First-principles data

gaseous IrH2F2, name: difluorodihydridoiridium
functional: ωB97M-V without VV10//ωB97X-D3(BJ)
remark: not checked against measurements
mean electronic polarisability at zero frequency: 5.65 Å^3

gaseous Sc(NCO)3, name: tris(isocyanato)scandium
functional: ωB97M-V without VV10//ωB97X-D3(BJ)
remark: not checked against measurements
mean electronic polarisability at zero frequency: 15.3 Å^3

gaseous OiPr, name: isopropoxyl radical
functional: ωB97M-V without VV10//ωB97X-D3(BJ)
remark: not checked against measurements
mean electronic polarisability at zero frequency: 6.69 Å^3

gaseous Ru(dmpd)2, name: bis(2,4-dimethylpentadienyl)ruthenium
functional: ωB97M-V without VV10//ωB97X-D3(BJ)
remark: not checked against measurements
mean electronic polarisability at zero frequency: 28.8 Å^3

gaseous TiMe4, name: tetramethyltitanium
functional: ωB97M-V without VV10//ωB97X-D3(BJ)
remark: not checked against measurements
mean electronic polarisability at zero frequency: 14.5 Å^3

gaseous Si(OMe)3(OCH2CF3), name: trimethoxy(2,2,2-trifluoroethoxy)silane
functional: ωB97M-V without VV10//ωB97X-D3(BJ)
remark: not checked against measurements
mean electronic polarisability at zero frequency: 15.1 Å^3

gaseous GaClI, name: chloroiodogallium
functional: ωB97M-V without VV10//ωB97X-D3(BJ)
remark: not checked against measurements
mean electronic polarisability at zero frequency: 12.6 Å^3

gaseous Rh(Me-amd)(CO), name: carbonyl(N,N'-dimethylacetamidinato)rhodium
functional: ωB97M-V without VV10//ωB97X-D3(BJ)
remark: not checked against measurements
mean electronic polarisability at zero frequency: 17.6 Å^3

gaseous RuOCl, name: chlorooxoruthenium
functional: ωB97M-V without VV10//ωB97X-D3(BJ)
remark: not checked against measurements; a ground state's spin is unsure
mean electronic polarisability at zero frequency: 8.23 Å^3

gaseous RuCp(SiH3)(CO), name: carbonyl(cyclopentadienyl)(silyl)ruthenium
functional: ωB97M-V without VV10//ωB97X-D3(BJ)
remark: not checked against measurements
mean electronic polarisability at zero frequency: 19.8 Å^3

gaseous SiH3(NH2), name: aminosilane
functional: ωB97M-V without VV10//ωB97X-D3(BJ)
remark: not checked against measurements
mean electronic polarisability at zero frequency: 5.69 Å^3

gaseous Te(SH)2, name: bis(sulfanyl)tellurium
functional: ωB97M-V without VV10//ωB97X-D3(BJ)
remark: not checked against measurements
mean electronic polarisability at zero frequency: 12.8 Å^3

gaseous Ga(allyl), name: (allyl)gallium
functional: ωB97M-V without VV10//ωB97X-D3(BJ)
remark: not checked against measurements
mean electronic polarisability at zero frequency: 11.2 Å^3

gaseous SeF6, name: selenium hexafluoride
functional: ωB97M-V without VV10//ωB97X-D3(BJ)
remark: not checked against measurements
mean electronic polarisability at zero frequency: 5.31 Å^3

gaseous TaFCl, name: chlorofluorotantalum
functional: ωB97M-V without VV10//ωB97X-D3(BJ)
remark: not checked against measurements; a ground state's spin is unsure
mean electronic polarisability at zero frequency: 9.27 Å^3

gaseous Ir(CO)(N2), name: carbonyl(dinitrogen)iridium
functional: ωB97M-V without VV10//ωB97X-D3(BJ)
remark: not checked against measurements
mean electronic polarisability at zero frequency: 11.4 Å^3

gaseous MoCp(OH)2, name: (cyclopentadienyl)dihydroxomolybdenum
functional: ωB97M-V without VV10//ωB97X-D3(BJ)
remark: not checked against measurements; a ground state's spin is unsure
mean electronic polarisability at zero frequency: 14.8 Å^3

gaseous Ir(NH3), name: ammineiridium
functional: ωB97M-V without VV10//ωB97X-D3(BJ)
remark: not checked against measurements
mean electronic polarisability at zero frequency: 10.1 Å^3

gaseous SnOI2, name: diiodooxotin
functional: ωB97M-V without VV10//ωB97X-D3(BJ)
remark: not checked against measurements
mean electronic polarisability at zero frequency: 17.1 Å^3

gaseous SO2Br, name: bromodioxosulfur
functional: ωB97M-V without VV10//ωB97X-D3(BJ)
remark: not checked against measurements
mean electronic polarisability at zero frequency: 7.89 Å^3

gaseous MoCl2(OMe), name: dichloro(methoxo)molybdenum
functional: ωB97M-V without VV10//ωB97X-D3(BJ)
remark: not checked against measurements
mean electronic polarisability at zero frequency: 12.9 Å^3

gaseous GaF3(py), name: trifluoro(pyridine)gallium
functional: ωB97M-V without VV10//ωB97X-D3(BJ)
remark: not checked against measurements
mean electronic polarisability at zero frequency: 12.9 Å^3

gaseous ReF4, name: rhenium tetrafluoride
functional: ωB97M-V without VV10//ωB97X-D3(BJ)
remark: not checked against measurements
mean electronic polarisability at zero frequency: 5.96 Å^3

gaseous La(vinyl)Cl2, name: dichloro(vinyl)lanthanum
functional: ωB97M-V without VV10//ωB97X-D3(BJ)
remark: not checked against measurements
mean electronic polarisability at zero frequency: 14.5 Å^3

gaseous MoF5(NHMe), name: pentafluoro(methylamido)molybdenum
functional: ωB97M-V without VV10//ωB97X-D3(BJ)
remark: not checked against measurements
mean electronic polarisability at zero frequency: 10.9 Å^3

gaseous BMe2(NSi2H6), name: (disilylamino)dimethylborane
functional: ωB97M-V without VV10//ωB97X-D3(BJ)
remark: not checked against measurements
mean electronic polarisability at zero frequency: 14.7 Å^3

gaseous Al(iPr)Cl, name: chloro(isopropyl)aluminium
functional: ωB97M-V without VV10//ωB97X-D3(BJ)
remark: not checked against measurements
mean electronic polarisability at zero frequency: 13.5 Å^3

gaseous Rh(C5Me5)(CO), name: carbonyl(pentamethylcyclopentadienyl)rhodium
functional: ωB97M-V without VV10//ωB97X-D3(BJ)
remark: not checked against measurements; a ground state's spin is unsure
mean electronic polarisability at zero frequency: 24.8 Å^3

gaseous ReO2Cl, name: chlorodioxorhenium
functional: ωB97M-V without VV10//ωB97X-D3(BJ)
remark: not checked against measurements
mean electronic polarisability at zero frequency: 8.47 Å^3

gaseous InH2(NMe2), name: (dimethylamido)dihydridoindium
functional: ωB97M-V without VV10//ωB97X-D3(BJ)
remark: not checked against measurements
mean electronic polarisability at zero frequency: 11.3 Å^3

gaseous Mo(iPrCp)2H2, name: dihydridobis(isopropylcyclopentadienyl)molybdenum
functional: ωB97M-V without VV10//ωB97X-D3(BJ)
remark: not checked against measurements
mean electronic polarisability at zero frequency: 31.5 Å^3

gaseous SbS, name: antimony monosulfide
functional: ωB97M-V without VV10//ωB97X-D3(BJ)
remark: not checked against measurements
mean electronic polarisability at zero frequency: 9.49 Å^3